Simulation summary

Calculations on perovskite-phase LaAlO3 ((111) epilayer with +2% biaxial strain, sp. gr. R-3c, pseudocubic a ≤ b ≤ c) with r2SCAN+rVV10 (remark: this method missed its lab check; r2SCAN+rVV10 missed a lab check of how strain shifts anatase's soft mode) yield an a-axis soft-mode contribution normalized to the a-axis ionic dielectric constant of 0.52 and a fractional soft-mode contribution to ε_ion along b of 0.52.